Simulation summary

hybrid DFT (HSE06) gives Y$_2$ZnHfO$_6$ (#12) a computed bandgap of 5.36 eV.